DFT results

formula, case, theory, remark, "Zn 1s binding energy shift without final-state effects, relative to the Zn average in the defect-free film [eV]", "initial-state contribution to the Zn 1s binding energy shift, referenced to the same atom with no defect present [eV]"
amorphous InGaZnO₄, "Zn atom (bonded to 4 O; 3.61 Å from the defect) at an O vacancy holding two H (charge 0; as two H on metals; the missing O was bonded to 2 Ga and 1 Zn; nearest metals Ga at 1.9 Å, Zn at 2.1 Å, Ga at 2.5 Å, Ga at 3.1 Å and Zn at 3.4 Å)", r2SCAN, not checked against measurements; a learned potential made the glass; with the core hole its sign may differ, 0.40, 0.22